{"compound": "Zr2BTe", "space_group": "P63/mmc", "system": "neutral Te vacancy, 32-atom cell", "method": "r2SCAN", "average nearest-neighbor outward relaxation at the defect site [Å]": -0.013, "largest displacement magnitude among host-lattice atoms [Å]": 0.061}
{"compound": "monoclinic UPb2TeO8", "space_group": "P2_1/c", "system": "neutral vacant O site (VO) (site 3 of 4), 24-atom cell", "method": "PBEsol", "average nearest-neighbor outward relaxation at the defect site [Å]": 0.135, "largest displacement magnitude among host-lattice atoms [Å]": 0.340}
{"compound": "tetragonal CaNbPd6", "space_group": "P4/mmm", "system": "neutral vacant Ca site (VCa), 32-atom cell", "method": "r2SCAN", "average nearest-neighbor outward relaxation at the defect site [Å]": -0.075, "largest displacement magnitude among host-lattice atoms [Å]": 0.174}
{"compound": "rhombohedral NaRuBi2O6", "space_group": "R3", "system": "neutral Ru-on-Bi antisite defect (RuBi) (site 1 of 2), 30-atom cell", "method": "r2SCAN", "average nearest-neighbor outward relaxation at the defect site [Å]": -0.253, "largest displacement magnitude among host-lattice atoms [Å]": 0.414}
{"compound": "rhombohedral RbCaCl3", "space_group": "R3c", "system": "neutral vacant Rb site (VRb), 30-atom cell", "method": "r2SCAN", "average nearest-neighbor outward relaxation at the defect site [Å]": 0.116, "largest displacement magnitude among host-lattice atoms [Å]": 0.175}
{"compound": "hexagonal Pd2Ag7", "space_group": "P-62m", "system": "neutral vacant Pd site (VPd), 27-atom cell", "method": "r2SCAN", "remark": "doubtful: a reported test of magnetic order or of stability may not show what is said of it", "average nearest-neighbor outward relaxation at the defect site [Å]": -0.209, "largest displacement magnitude among host-lattice atoms [Å]": 1.376}
{"compound": "W5Mo7", "space_group": "P2/m", "system": "neutral W vacancy (site 4 of 4), 24-atom cell", "method": "r2SCAN", "average nearest-neighbor outward relaxation at the defect site [Å]": -0.019, "largest displacement magnitude among host-lattice atoms [Å]": 0.032}
{"compound": "orthorhombic Pd14ZnAs", "space_group": "Amm2", "system": "neutral vacant Pd site (VPd) (site 6 of 7), 32-atom cell", "method": "r2SCAN", "average nearest-neighbor outward relaxation at the defect site [Å]": -0.072, "largest displacement magnitude among host-lattice atoms [Å]": 0.289}
{"compound": "rhombohedral Y8ZnTe4Se3", "space_group": "R-3m", "system": "neutral Te-on-Y antisite defect (TeY) (next to 3 Se and 3 Te), 32-atom cell", "method": "r2SCAN", "average nearest-neighbor outward relaxation at the defect site [Å]": 0.320, "largest displacement magnitude among host-lattice atoms [Å]": 0.654}
{"compound": "tetragonal WMo5Al2", "space_group": "P-4m2", "system": "neutral Mo-on-Al antisite defect (MoAl), 32-atom cell", "method": "r2SCAN", "average nearest-neighbor outward relaxation at the defect site [Å]": 0.014, "largest displacement magnitude among host-lattice atoms [Å]": 0.022}
{"compound": "SrRh2B2N", "space_group": "I4/mmm", "system": "neutral B vacancy, 30-atom cell", "method": "r2SCAN", "average nearest-neighbor outward relaxation at the defect site [Å]": 0.174, "largest displacement magnitude among host-lattice atoms [Å]": 0.174}
{"compound": "tetragonal V6Ga2C", "space_group": "I4/mmm", "system": "neutral vacant Ga site (Va_Ga), 36-atom cell", "method": "r2SCAN", "average nearest-neighbor outward relaxation at the defect site [Å]": -0.025, "largest displacement magnitude among host-lattice atoms [Å]": 0.091}
{"compound": "Rb3LuP2O8", "space_group": "P-3m1", "system": "neutral P vacancy, 42-atom cell", "method": "r2SCAN", "remark": "doubtful: the result may have an error that comes from the set-up or the analysis", "average nearest-neighbor outward relaxation at the defect site [Å]": -0.535}
{"compound": "monoclinic Cd3Zn2SSe4", "space_group": "Cm", "system": "neutral vacant Zn site (VZn) (site 1 of 2), 30-atom cell", "method": "r2SCAN", "average nearest-neighbor outward relaxation at the defect site [Å]": -0.042, "largest displacement magnitude among host-lattice atoms [Å]": 0.300}
{"compound": "trigonal HfZrSe2Te2", "space_group": "P-3m1", "system": "neutral vacant Zr site (VZr), 48-atom cell", "method": "r2SCAN+D3(BJ)", "remark": "doubtful: the cell, or its vacuum, may be too small for this result", "average nearest-neighbor outward relaxation at the defect site [Å]": 0.125, "largest displacement magnitude among host-lattice atoms [Å]": 0.467}
{"compound": "orthorhombic Ta3W13", "space_group": "Amm2", "system": "neutral vacant W site (VW) (site 1 of 7), 32-atom cell", "method": "r2SCAN", "average nearest-neighbor outward relaxation at the defect site [Å]": -0.038, "largest displacement magnitude among host-lattice atoms [Å]": 0.071}
{"compound": "tetragonal SrPdSb", "space_group": "I4_1md", "system": "neutral vacant Sb site (VSb), 30-atom cell", "method": "r2SCAN", "average nearest-neighbor outward relaxation at the defect site [Å]": 0.155, "largest displacement magnitude among host-lattice atoms [Å]": 0.221}
{"compound": "Sr3Ag8Sn", "space_group": "Cm", "system": "neutral Ag vacancy (site 1 of 4), 36-atom cell", "method": "r2SCAN", "average nearest-neighbor outward relaxation at the defect site [Å]": 0.139, "largest displacement magnitude among host-lattice atoms [Å]": 0.584}
{"compound": "rhombohedral Ti7Al6", "space_group": "R-3m", "system": "neutral vacant Ti site (VTi) (6-fold site), 52-atom cell", "method": "r2SCAN", "remark": "doubtful: the result may have an error that comes from the set-up or the analysis", "average nearest-neighbor outward relaxation at the defect site [Å]": -0.142}
{"compound": "SrNi4SbAs2", "space_group": "P4/mmm", "system": "neutral Ni-on-As antisite, 32-atom cell", "method": "r2SCAN", "average nearest-neighbor outward relaxation at the defect site [Å]": -0.257, "largest displacement magnitude among host-lattice atoms [Å]": 0.269}
{"compound": "monoclinic Y4Sc2O9", "space_group": "C2/m", "system": "neutral vacant O site (VO) (next to 3 Sc and 1 Y), 30-atom cell", "method": "HSE06", "average nearest-neighbor outward relaxation at the defect site [Å]": 0.000, "largest displacement magnitude among host-lattice atoms [Å]": 0.113}
{"compound": "trigonal K2SiH6", "system": "neutral vacant H site (VH), 54-atom cell", "method": "r2SCAN", "average nearest-neighbor outward relaxation at the defect site [Å]": -0.014, "largest displacement magnitude among host-lattice atoms [Å]": 0.076}
{"compound": "cubic Hf4O", "space_group": "Pm-3m", "system": "neutral vacant O site (VO), 40-atom cell", "method": "r2SCAN", "average nearest-neighbor outward relaxation at the defect site [Å]": -0.025, "largest displacement magnitude among host-lattice atoms [Å]": 0.025}
{"compound": "La3Rh7Au2", "space_group": "C2/m", "system": "neutral Rh vacancy (6-fold site), 36-atom cell", "method": "r2SCAN", "average nearest-neighbor outward relaxation at the defect site [Å]": 0.047, "largest displacement magnitude among host-lattice atoms [Å]": 0.094}